{"formula": "Y2S2Se", "sg": "Immm", "xc": "DFT-PBEsol", "lowest zone-center optical phonon frequency (negative if imaginary) [cm^-1]": 57.52}
{"formula": "(110) PdRb2F3Cl surface", "sg": "Amm2", "case": "film 5.3 angstroms in thickness", "xc": "HISS", "calculated energy gap [eV]": 4.78}
{"formula": "CrAsO4", "sg": "Pnma", "xc": "DFT-PBEsol", "max. atomic spin moment ms [μB]": 2.462}
{"formula": "γ-AlTi", "case": "Ta dopant on a Ti site, 1 of 16 replaced", "xc": "DFT (r2SCAN)", "energy of substitution [eV]": 0.24}
{"formula": "CdI2", "sg": "R-3m", "case": "two-dimensional structure, 1L", "xc": "rVV10", "E_vac − E_VBM [eV]": 6.41}
{"formula": "Zn4SSe2Te", "sg": "Amm2", "xc": "hybrid DFT (HSE06)", "calculated largest energy gap near the Fermi level [eV]": 1.628, "calculated energy of the lowest unoccupied state relative to the highest occupied state [eV]": 1.628}
{"formula": "zincblende HgTe", "case": "As dopant on a Te site, 1 of 16 replaced", "xc": "DFT (r2SCAN)", "lattice parameter a [Å]": 6.535, "average distance from the dopant site to its 4 nearest neighbors [Å]": 2.576, "change in average atomic volume [%]": -1.715}
{"formula": "(11-20) InCdSbSe surface", "sg": "R3m", "case": "film 11.2 angstroms in thickness", "xc": "DFT (r2SCAN)", "surface energy γ [J m⁻²]": 0.36}
{"formula": "Cs2NaTiF6", "sg": "Fm-3m", "case": "(110) surface, 9.3 Å film", "xc": "HISS", "max. atomic spin moment ms [μB]": 0.782}
{"formula": "Ba2Ti2O5", "sg": "P4/mmm", "case": "neutral Ba vacancy (8-fold site), 36-atom cell, from the pure elements", "xc": "SCAN+rVV10", "remark": "doubtful: it includes the strain energy of another functional's geometry", "formation energy [eV]": 3.99}
{"formula": "Rh3Ru11", "sg": "P3m1", "xc": "MACE-MPA-0 (machine-learned potential)", "GH [GPa]": 192.2, "Hill-averaged Young's modulus [GPa]": 484.2, "second-order elastic constant C11 [GPa]": 641.5, "second-order elastic constant C12 [GPa]": 203.7, "second-order elastic constant C13 [GPa]": 188.6, "second-order elastic constant C33 [GPa]": 582.9}
{"formula": "AgCuHgSiS4", "sg": "I-4", "case": "Se substituting for S, 1 in 16", "xc": "r²SCAN+D3(BJ)", "remark": "doubtful: it includes the strain energy of another functional's geometry", "energy of substitution [eV]": 0.43}
{"formula": "(100) Ag5MgCa surface", "sg": "I-4m2", "case": "film 3.5 angstroms in thickness", "xc": "DFT (r2SCAN)", "⟨dNN⟩ [Å]": 2.779, "geometric slab thickness excluding atomic radii [Å]": 2.704, "min. internuclear distance [Å]": 2.661}
{"formula": "Au2RhSc", "sg": "I4/mmm", "xc": "hybrid DFT (HSE06)", "average DOS within approximately ±0.2 eV of the Fermi level [states/eV per atom]": 0.242, "⟨vF⟩ [10⁵ m/s]": 5.788}
{"formula": "Zn7Pd2Zr3", "sg": "C2/m", "case": "Y dopant on a Zr site (15-fold site), 1 of 9 replaced", "xc": "DFT (r2SCAN)", "average DOS within approximately ±0.4 eV of the Fermi level [states/eV per atom]": 0.735}
{"formula": "Sr2NiTaO6", "sg": "I4/m", "xc": "DFT (r2SCAN)", "average DOS within approximately ±0.4 eV of the Fermi level [states/eV per atom]": 0.154, "spin polarization around the Fermi energy [%]": 95.12, "max. atomic spin moment ms [μB]": 1.036}
{"formula": "(101) Sn2Ta surface", "sg": "I4/mcm", "case": "film 10.8 angstroms in thickness", "xc": "PET-OMat-S (machine-learned potential)", "surface energy γ [J m⁻²]": 1.00}
{"formula": "RhCaAsF", "sg": "P4/nmm", "case": "neutral missing F atom, 32-atom host supercell", "xc": "hybrid DFT (HSE06)", "average DOS within approximately ±0.4 eV of the Fermi level [states/eV per atom]": 0.342}
{"formula": "Cu7SrO12", "sg": "Im-3", "case": "Fe dopant on a Cu site (4-fold site), 1 of 14 replaced", "xc": "r²SCAN+rVV10", "remark": "doubtful: it includes the strain energy of another functional's geometry", "energy of substitution [eV]": -2.53}
{"formula": "Cu2STe", "sg": "I-42d", "xc": "hybrid DFT (HSE06)", "average DOS within approximately ±0.4 eV of the Fermi level [states/eV per atom]": 0.532}
{"formula": "ZnPd3Mg2", "sg": "P4/mmm", "xc": "DFT (LDA)", "average DOS within approximately ±0.2 eV of the Fermi level [states/eV per atom]": 0.293}
{"formula": "CoRhTa4", "sg": "P4/mcc", "case": "Fe dopant on a Co site, 1 of 4 replaced", "xc": "HISS", "average DOS within approximately ±0.4 eV of the Fermi level [states/eV per atom]": 0.593}
{"formula": "AgTa2F12", "sg": "P-1", "case": "two-dimensional structure, 1L", "xc": "SOGGA", "average DOS within approximately ±0.2 eV of the Fermi level [states/eV per atom]": 0.375}
{"formula": "CuAgRb2Br4Cl2", "sg": "I4/mmm", "case": "neutral H interstitial, 40-atom host supercell", "xc": "hybrid DFT (HSE06)", "calculated largest energy gap near the Fermi level [eV]": 2.792, "calculated energy of the lowest unoccupied state relative to the highest occupied state [eV]": 0.000}